Simulation summary

When Pb3Si3WO12 (R3) is calculated with CHGNet 0.3.0 (machine-learned potential), the C44 is 17.64 GPa, the Poisson's ratio (Hill) is 0.415, the vL (polycrystal) is 3.133 km/s, the transverse elastic wave velocity in the polycrystal is 1.195 km/s and the Debye temperature from elastic constants is 156.5 K.